Calculated properties

Formula & System & Method & Remark & Result \\
\hline
gas-phase dissociative electron attachment e⁻ + ScH(NEtMe)2 → Sc(NEtMe)2 + H⁻ & - & B2GP-PLYP-D3(BJ)//ωB97X-D3(BJ) & not checked against measurements & thermochemical threshold energy at 0 K 2.59 eV \\
Ru-for-Si substitution at the (101) twin interface in TiSi$_{2}$ with the C54 structure & Γ = 1/0.80 atoms/nm², orthorhombic axes labelled so that a < b < c & r²SCAN & not checked against measurements; the host has moments that may be an artifact & Rice-Wang change in the work of separation per solute atom (negative if embrittling) (solute at its most stable site on either fracture surface) -0.57 eV; change in the work of separation per area (solute at its most stable site on either fracture surface) -0.11 J/m²; free-surface segregation energy from a substitutional site in bulk TiSi2 (negative if bound) (solute at its most stable site on either fracture surface) -1.67 eV \\
a-Ga-Zn-O (cation ratio Ga:Zn = 2:1) & Ga atom (bonded to 4 O; 3.34 Å from the defect) at an O vacancy holding one H (charge -1; as H on metal; the missing O was bonded to 2 Ga and 2 Zn; nearest metals Ga at 1.8 Å, Zn at 2.1 Å, Zn at 2.1 Å, Ga at 2.4 Å and Ga at 3.3 Å) & HSE06 on r2SCAN geometries & such values missed their lab check; a learned potential made the glass; metals trap two of the electrons; includes a lasting rearrangement of the glass & quadrupole coupling C_Q of ⁷¹Ga 22.9 MHz \\
MgZnO2 (Pmc21) with Ge on 6.25% of the Mg sites (1.3×10²¹ cm⁻³) & ordered alloy, periodic array of neutral dopants, at the undoped r2SCAN lattice, no spin-orbit coupling & TASK on r2SCAN geometries & not checked against measurements & shift of the conduction band edge on doping (aligned at the host's cores) 0.332 eV; spectral weight kept by the conduction band edge 80 %; share of the conduction band edge on Ge 7.7 % \\
clean β-Si$_{3}$N$_{4}$(0001) surface & N atom (bonded to 2 C and Sn, and to Si of the surface; one of 2 alike) of intact adsorbed Sn(NMe2)4, areal coverage of 0.67 per square nanometer & r2SCAN on r2SCAN+rVV10 geometries & the surface is metastable, as it has a lower form & Bader charge of N (ground state) -1.47 e; Bader charge of N (with the core hole, counting its charge) -1.31 e; adsorbate's gain of Bader electrons with the core hole (which overstates the charge transfer) 0.25; range of the initial-state N 1s shifts over the like atoms (highest less lowest) 0.20 eV \\
amorphous 2:3:1 indium-gallium-zinc oxide & In atom (bonded to 6 O; 3.44 Å from the defect) at an O vacancy holding one H (charge +1; as H on metal; the missing O was bonded to 2 In and 2 Ga; nearest metals Ga at 1.9 Å, In at 2.3 Å, Ga at 2.5 Å, In at 2.8 Å and Ga at 3.6 Å) & r²SCAN & not checked against measurements; a learned potential made the glass; without the cell's charged background, about 0.2 eV higher per unit of positive charge; with the core hole its sign may differ & initial-state In 1s binding-energy shift (relative to its element's mean in the defect-free film) -0.04 eV; initial-state In 1s binding-energy shift (relative to the same atom without the defect) 0.05 eV \\
surface reaction Al(N(CH$_{3}$)$_{2}$)(ad) + H(ad) → Al(ad) + HN(CH$_{3}$)$_{2}$(ad) on Al-terminated NiAl (100) & - & optB88-vdW//rev-vdW-DF2 & this method puts whole depositions too far uphill & reaction energy (each species adsorbed separately) 0.25 eV \\
orthorhombic (Pca2_1) Hf$_{0.5}$Zr$_{0.5}$O$_{2}$(001) ferroelectric capacitor with O-terminated IrO$_{2}$(100) electrodes at zero bias & 10 cation planes thick, ordered alloy, rutile IrO2 strained to fit the film, abrupt single-domain model, polarization counted from cubic fluorite, at the interface that the polarization points toward & r2SCAN+rVV10 & not checked against measurements; the film became distorted at an interface; the film reconstructed here & areal density of contacts from the film's Zr to the electrode's O 6.3 per nm²; shortest length of contacts from the film's Zr to the electrode's O 2.05 Å; mean length of contacts from the film's Zr to the electrode's O 2.23 Å; areal density of contacts from the film's Hf to the electrode's Ir 6.3 per nm²; shortest length of contacts from the film's Hf to the electrode's Ir 2.68 Å; mean length of contacts from the film's Hf to the electrode's Ir 3.23 Å \\
O-covered Ag(100) at a coverage of 12.0 O atoms/nm², starting from the clean surface & lateral cell area of 1.33 nm² & r2SCAN+rVV10 & a rebuilt layer, which a real surface needn't reach & number of broken back bonds in the cell 35 \\
zinc-blende BN & O-C pair ($\mathrm{O_{N}}$–$\mathrm{C_{B}}$), energetically preferred configuration in each charge state & DD-r2SCAN & not checked against measurements & relaxation volume (charge +1, Fermi level at the valence band top) 1.2 Å³; relaxation volume (charge +1, Fermi level at the conduction band bottom) 1.8 Å³; slope of the formation energy with tensile biaxial strain in the (001) plane (charge +1, Fermi level at the valence band top) -46 meV/%; slope of the formation energy with tensile strain under uniaxial stress along [110] (charge +1, Fermi level at the valence band top, minimum over orientations) -104 meV/%; slope of the formation energy with tensile strain under uniaxial stress along [110] (charge +1, Fermi level at the valence band top, maximum over orientations) 57 meV/% \\
Sc$_{2}$O$_{3}$ in non-crystalline form & one H2 molecule, guest in the most stable position of one cell, its centre 1.95 Å from the nearest atom of the empty glass, nearest guest–host pair H–O at 1.85 Å & r2SCAN+rVV10 & not checked against measurements; a learned potential made the glass; bonds of the glass change; for the intact gas, which may also react with the glass & solution energy (from the free gas, negative if bound) 0.67 eV; zero-point correction to the solution energy 0.19 eV \\
amorphous In-Ga-Zn oxide (In:Ga:Zn = 2:1:3) & O atom (bonded to 2 In, 1 Ga and 1 Zn at 1.85 to 2.52 Å), defect-free, quenched sample 3 & r2SCAN with semicore states & such values missed their lab check; a learned potential made the glass & quadrupole coupling C_Q of ¹⁷O -3.68 MHz \\